First-principles data

| compound | space group | system | method | remark | result |
|---|---|---|---|---|---|
| Au3Be3LiMn | R3 | - | GGA-PBEsol | - | calculated electronic band gap 0.00 eV |
| FeMnP2 | Cc | - | AM05 | - | electronic density of states near the Fermi level (within about 0.4 eV) 0.744 states/eV per atom; degree of spin polarisation around E_F -23.84 %; largest atomic spin magnetic moment 1.063 μB |
| BiCa2O6Ta | Pmm2 | - | GGA-PBE | without LO-TO splitting | highest-frequency Γ mode without LO–TO splitting 792 1/cm |
| Al3As2Sb | Imm2 | -1% (001) biaxial strain | SevenNet-l3i5 (machine-learned potential) | - | mean atomic volume 25.8 Å3/atom |
| Ni4Rh | R-3m | - | GGA-PBEsol | - | mass density 9.970 g/cm³; mean nearest-neighbour distance 2.464 Å; a-axis lattice constant 2.535 Å; unit-cell parameter c 30.32 Å; Ni-site bond length averaged over the 12 nearest neighbours 2.506 Å |
| HfNb2O8Zr | C222 | - | SevenNet-0 (machine-learned potential) | - | mean atomic volume 14.0 Å3/atom |
| half-Heusler BiDyPt | - | +1% (001) biaxial strain | PET-OMat-S (machine-learned potential) | - | mean atomic volume 25.8 Å3/atom |
| Al4Ni3Pd | P4/mmm | - | vdW-DF-C09 | doubtful: it includes the strain energy of another functional's geometry | E_form -0.68 eV atom⁻¹ |
| rock-salt LaP | Fm-3m | +1.5% biaxial strain in the (001) plane | GGA-PBEsol | doubtful | electronic density of states near the Fermi level (within about 0.2 eV) 0.106 states/eV per atom |
| Ge2Bi2Te5 | Cm | - | GGA-PBEsol | doubtful: the k-points may have missed a band edge, or a crossing of bands | calculated electronic band gap 0.30 eV |
| AlGaN2 | P3m1 | - | GW (G0W0 from PBE) | - | calculated minimum direct energy gap 4.298 eV |
| O8Si3Ti | P3m1 | +4.5% (10-10) biaxial strain | GLLB-SC | doubtful | electron band mass 7.94 m0 |